We ran PBE+D3(BJ) on a sheet of Hf2SSe2Te [Cm] (2 layers) and found that its average nearest-neighbor distance is 2.638 Å, its separation of the outermost nuclei along the surface normal is 9.804 Å and its mean spacing of neighbouring layers is 6.302 Å.
We ran DFT (PBE) on HfTa4C5 [Immm] and found that its unit-cell edge length a is 3.186 Å, its lattice constant b is 4.512 Å and its unit-cell parameter c is 15.93 Å.
We ran DFT (r2SCAN) on the (001) face of monoclinic indium orthoniobate [P2/c, monoclinic] (5.1 Å thick) and found that its computed bandgap energy is 3.10 eV.
When a (110) film of HfRu (about 9 Å thick, with Zr for the outermost Hf) is calculated with DFT (PBE), the mean density of states in a window of roughly ±0.2 eV centred on EF is 0.737 states/eV per atom.
When a neutral Pt vacancy in ZrPtSi [Pnma] (24-atom cell, from the pure elements) is calculated with DFT (PBE), the E_f is 3.04 eV.
We ran DFT (r2SCAN) on tetragonal ordered In₀.₇₅Ga₀.₂₅Te [I4̄2m, tetragonal] and found that its unit-cell edge length a is 8.567 Å, its unit-cell parameter c is 7.013 Å, its density is 5.966 g/cc, its average nearest-neighbor distance is 2.893 Å and its shortest nearest-neighbor distance is 2.662 Å.
We ran PW91 on monoclinic ordered Ta₀.₅Nb₀.₅Ga₃ [C2/m, monoclinic] and found that its mean density of states in a window of roughly ±0.4 eV centred on EF is 0.225 states/eV per atom.
We ran vdW-DF2 on a sheet of TaS2 [R-3m] (1 layer) and found that its cleavage energy Ecl is 0.32 J/m^2.
When trigonal ordered Sc₀.₅Ga₀.₅N [P3m1, trigonal] is calculated with DFT (PBE), the V/N is 13.2 Å³/atom.
We ran DFT (PBEsol) on orthorhombic ordered In₀.₆Al₀.₄As [Imm2, orthorhombic] and found that its CBM effective mass is 0.03 m0.
When the B_Si defect in orthorhombic ordered Ge₀.₅Si₀.₅O₂ [Cmmm, orthorhombic] (sublattice concentration 1/4) is calculated with DFT (PBEsol) (remark: doubtful), the net μ_spin per cell is 0.001 Bohr magnetons and the max. atomic spin moment ms is 0.000 Bohr magnetons.
When the (101) face of tetragonal CoNiSi₄ [P4/mmm, tetragonal] (9.2 Å thick) is calculated with BLYP (remark: doubtful: it includes the strain energy of another functional's geometry), the surface formation energy is 0.73 J/m^2.